{"compound": "amorphous 2:3:1 indium-gallium-zinc oxide", "system": "O atom (bonded to 2 In and 2 Ga; 2.73 Å from the defect) at interstitial H (charge -1; as H on metal; nearest metals Ga at 1.5 Å, Ga at 2.4 Å, Ga at 2.8 Å, Ga at 3.1 Å and Ga at 3.3 Å)", "method": "LAK on r²SCAN geometries", "remark": "such values missed their lab check; a learned potential made the glass; usually not the lowest form at this charge; includes a lasting rearrangement of the glass", "¹⁷O quadrupolar coupling constant C_Q [MHz]": 1.57}
{"compound": "clean Mo(110)", "system": "band of the C-C stretch of C bonded to two C and two Mo (mixed with the bend of CH bonded to two C and two Mo; C-C stretch of CH bonded to two C and Mo; one mode per cell) at the reacting site after the step C5H5* → C5H4* + H* (earlier: Cp is adsorbed alone), 1.1 nm² cell", "method": "DFT-PBEsol", "remark": "the product may have lower forms", "average length of the stretching bonds [Å]": 1.452}
{"compound": "Al replacing In, plus added F, near the interface of an amorphous HfO2 layer on amorphous In2O3", "system": "6.7 Å into the amorphous In2O3 from interface 1", "method": "DFT (r2SCAN)", "remark": "one site in one model; a metastable level in HSE06; the glass itself may hold the carrier; includes a wider rearrangement of the stack; involves a charge at which the stack's own anions bond to each other; the same calculation in HSE06 missed its lab check", "+1/0 CTL referenced to the VBM of amorphous In2O3 [eV]": 1.12}
{"compound": "gaseous PtH(CH3)2(OH)(CO)", "method": "ωB97X-D3(BJ)", "remark": "a species has a lower, rearranged form", "molecular dipole moment [D]": 2.46}
{"compound": "gaseous RuOF3", "system": "name: trifluorooxoruthenium", "method": "binary-encounter-Bethe (BEB) theory on G0W0 levels//ωB97X-D3(BJ)", "remark": "not checked against measurements", "peak total electron-impact ionisation cross-section [Å²]": 9.56, "peak position of the electron-impact ionization cross section [eV]": 110}
{"compound": "diamond-cubic germanium", "space_group": "Fd-3m", "system": "pair made of lithium in an interstitial position and boron at a substitutional site, at the measured lattice, charge 0, C3v symmetry, local vibrational mode: the 3rd highest of 4, 2-fold degenerate", "method": "DFT (r2SCAN)", "remark": "may depend on the cell's size and k-points", "vibrational frequency in the harmonic approximation [cm-1]": 388, "harmonic frequency with ⁶Li replacing ⁷Li at the defect's Li site [cm-1]": 415}
{"compound": "H adsorbed on clean Co(0001), coverage 28.5 nm⁻²", "system": "0.63 nm² cell", "method": "r²SCAN+rVV10", "remark": "a lower structure may exist", "mean Bader charge (added H bonded to 3 Co, in an hcp hollow) [e]": -0.31, "mean H-Co bond length (added H bonded to 3 Co, in an hcp hollow) [Å]": 1.718}
{"compound": "diamond cubic silicon", "space_group": "Fd-3m", "system": "pair made of sulfur at a substitutional site and germanium at a substitutional site, charge +1, spin 1/2, about C3v symmetry, nucleus: Si with 4 Si at 2.35 to 2.36 Å, 3.65 Å from the atom with the most spin, mean of 3 alike", "method": "DD-PBE0 on HSE06 geometries", "remark": "the isotropic part lacks core polarization", "²⁹Si Fermi contact term [MHz]": -21.6, "²⁹Si anisotropic HFCC A_aniso (A∥ = A_iso + 2A_aniso) [MHz]": -1.51}
{"compound": "hydroxyl-terminated α-Al2O3(0001) (15.3 μ-OH/nm²)", "system": "band of the O-H stretch of weakly hydrogen-bonded OH bonded to two Al (the lower in wavenumber of 2 such; one mode per cell) at the reacting site before the step O-SiMe3* + AlMe3 → O-AlMe2* + SiMe4 (earlier: SiMe3(NMe2) binds at O-H and loses NMe2 as HNMe2), 1.4 nm² cell", "method": "rev-vdW-DF2", "remark": "such values missed their lab check in r2SCAN+rVV10", "vibrational frequency in the harmonic approximation [cm-1]": 3719}
{"compound": "Y-substituted polar orthorhombic HfO2 with Y on 6.25% of cation sites and 1.56% of the O sites vacant to compensate it", "system": "(111) film at +2% biaxial strain, one quasi-random Hf30Y2O63 cell, uniform polarization reversal through the tetragonal structure", "method": "DFT-PBEsol", "remark": "the same calculation in r2SCAN+rVV10 missed its lab check; the tetragonal structure is distorted; real films switch at far lower fields", "homogeneous-switching coercive field from the path's steepest slope, forward [MV/cm]": 11.6, "theoretical intrinsic coercivity from the steepest slope of the polarization-reversal path, backward [MV/cm]": 9.7}
{"compound": "the sublimation 1/2 Zn2(C9H20N3)2(hmds)2(s) → ZnC15H38N4Si2(g) (C9H20N3 has SMILES CCN(CC)C(=[N-])N(CC)CC)", "system": "molecular crystal, space group P-1, 2 formula units per primitive cell", "method": "r²SCAN+rVV10//rev-vdW-DF2", "remark": "the same calculation in rev-vdW-DF2 missed its lab check on differences between like compounds", "static-lattice sublimation energy [kJ/mol]": 196.0, "estimated sublimation enthalpy ΔH_sub at 298 K (static ΔE_sub − 2RT) [kJ/mol]": 191.1}
{"compound": "amorphous 1:3:6 indium-gallium-zinc oxide", "system": "Zn atom (neighbours O at 1.88, 1.93 and 2.00 Å; nearest metal Zn at 2.63 Å; 1.56 Å from the defect) at an O vacancy with one H 4.0 Å away (charge 0; as H on metal; the missing O was bonded to 1 Ga and 3 Zn; the metals nearest to the vacant site are Zn at 1.6 Å, Zn at 1.7 Å, Zn at 1.8 Å, Zn at 3.5 Å and Zn at 3.5 Å)", "method": "HSE06 on r²SCAN geometries", "remark": "a learned potential made the glass; this form is never the stable one in HSE06", "integrated s spin density within the atom's PAW sphere [electrons]": 0.016, "p-orbital spin population in the atom's PAW sphere [electrons]": 0.037, "net spin of d character in the atom's projector augmented-wave sphere [electrons]": 0.026}
{"compound": "rock salt magnesium oxide", "system": "zinc in an interstitial position, in the lowest form on its migration path", "method": "hybrid DFT (HSE06)", "remark": "not checked against measurements", "relaxation volume ΔV_rel of the 0 charge state [Å³]": 30.3}
{"compound": "third intermediate in the aqueous cleavage of the Si-P bond of SiF3-PH2 (a cluster model of phosphorus-doped silicon) by water", "system": "3 further explicit waters, in pure water, associative path; at this point: adduct", "method": "ωB97M-V/SMD//B3LYP-D4", "WBI of the Si–P bond to the leaving group": 0.65, "IAO partial charge of the central Si [e]": 1.86, "leaving-phosphorus IAO charge [e]": 0.33, "Wiberg index of the Si–O bond just formed": 0.76}
{"compound": "monoclinic zirconia", "space_group": "P21/c", "system": "substitutional iridium impurity at the zirconium site, net spin 0 μB at charge -1 and 1 μB at charge -2", "method": "DFT (r2SCAN)", "remark": "a lower electronic state was found; one charge is never the lowest (negative U); one vibration describes it poorly; the carrier changes its orbital on the way; the host also self-traps holes; from an extrapolated curve; such barriers missed their lab check, and real ones can be far lower", "nonradiative hole capture barrier in the Marcus approximation, charge state -2 before capture [eV]": 0.19}
{"compound": "β-Si3N4(0001) with 6.0 F and 6.0 NH per nm²", "system": "etch step (*N)2(*NH)SiF + HF(g) → (*N)(*NH)SiF2 + *NH (HF breaking the Si-N back bond (to *N)), 1.50 nm² cell", "method": "transition-state theory on HSE06-D3(BJ)//r²SCAN+rVV10", "remark": "r2SCAN+rVV10 missed its lab check on barriers", "log₁₀ of the barrier-crossing rate (s⁻¹ per free site) from the gas phase at 25 °C and 1 Torr": -15.2, "log₁₀ of the barrier-crossing rate (s⁻¹ per free site) from the gas phase at 250 °C and 1 Torr": -7.8, "log₁₀ of the barrier-crossing rate (s⁻¹ per free site) from the gas phase at 600 °C and 1 Torr": -3.8, "log10 of the rate constant in s⁻¹ for reaction from the adsorbed state at 25 °C": -8.1}
{"compound": "Ruddlesden-Popper phase Ca5Sn4O13", "system": "stress-free, space group Cmc21, the ideal Ruddlesden-Popper cell's axes a ≤ b, single domain at 0 K and fixed strain", "method": "r²SCAN+rVV10 with PBEsol's Born charges and ε∞", "remark": "not checked against measurements", "static relative permittivity along the a axis": 13.9, "static relative permittivity along the b axis": 13.9, "static dielectric tensor component εcc": 15.9}
{"compound": "wurtzite aluminum nitride", "system": "pair made of a substitutional gallium impurity at the aluminum site and a substitutional calcium impurity at the aluminum site, charge 0, spin 1/2, about C1 symmetry, nucleus: Ca with 5 N at 2.18 to 2.92 Å, part of the defect, 2.22 Å from the atom with the most spin", "method": "DD-PBE0 on HSE06 geometries", "remark": "the isotropic part lacks core polarization", "a_iso for calcium-43 [MHz]": -13.5, "anisotropic ⁴³Ca hyperfine constant b (A∥ = a + 2b) [MHz]": -8.00}
{"compound": "regular Si–O bond near the SiO2/GaN interface on the polar faces", "system": "1.3 Å into the amorphous SiO2 from interface 1, the Ga face, (0001), of GaN against SiO2, total charge 0, reaction: Si-O + NH3 → Si-NH2 + H-O", "method": "HISS + transition-state theory with a kT/h prefactor", "remark": "one path at one site in one model; the molecule starts bonded to another atom; not checked against measurements", "log10(kf/s⁻¹) with zero-point energy correction at 125 °C": -31.9, "log10(kf/s⁻¹) with zero-point energy correction at 400 °C": -13.4}
{"compound": "H at the fcc Cu Σ7 (111) twist GB", "system": "interstitial, 0.86 solute atoms per nm²", "method": "PBEsol + Landauer transport", "remark": "the same calculation in r2SCAN missed its lab check on pure metals' clean boundaries; the solute changed the boundary's structure; may not be converged", "segregation-induced change in GB specific resistance [fΩ m²]": 0.003, "areal resistance [fΩ m²]": 0.109, "average probability of electron reflection [%]": 10.8, "Landauer–Büttiker conductance per unit area [×10¹⁵ S/m²]": 0.9946}
{"compound": "N-decorated O vacancy near the interface of amorphous HfO2 on amorphous Al2O3", "system": "0.1 Å into the amorphous Al2O3 from interface 1", "method": "DFT (r2SCAN)", "remark": "one site in one model; the defect moves or rebonds away from this site; a lower structure may be missing; includes a wider rearrangement of the stack; not checked against measurements", "E_reaction (passivation, N2 reservoir) at EF = E_midgap of amorphous HfO2, negative for exothermic [eV]": 1.04, "energy of reaction for passivation from NH3 with 3/2 H2 given off, Fermi energy at midgap of amorphous HfO2 (negative = exothermic) [eV]": 2.03}
{"compound": "amorphous Ga-Zn oxide (Ga:Zn = 5:1)", "system": "O atom (bonded to 3 Ga; 3.66 Å from the defect) at an O vacancy holding two H (charge 0; as two H on metals; the missing O was bonded to 3 Ga; nearest metals Ga at 1.7 Å, Ga at 1.9 Å, Ga at 2.1 Å, Zn at 2.9 Å and Ga at 3.0 Å)", "method": "LAK on r²SCAN geometries", "remark": "such values missed their lab check; a learned potential made the glass", "¹⁷O quadrupolar coupling constant C_Q [MHz]": 4.51}
{"compound": "ZrN (zirconium nitride)", "space_group": "Fm-3m", "system": "vacancy-mediated hafnium diffusion, on Zr's site, paired with a vacancy of Zr", "method": "RPBE on r²SCAN geometries", "remark": "the same calculation in r2SCAN missed its lab check", "Q at fixed vacancy concentration [eV]": 4.19}
{"compound": "Hf0.5Zr0.5O2 (polar orthorhombic, No. 29) doped with Y and P on 3.12% and 3.12% of the cation sites respectively", "system": "stress-free, one quasi-random Hf15Zr15YPO64 cell, uniform polarization reversal with oxygen crossing the cation planes, through Pbcm", "method": "HSE06 on r²SCAN+rVV10 geometries", "computed band gap Eg (at the transition state) [eV]": 5.22}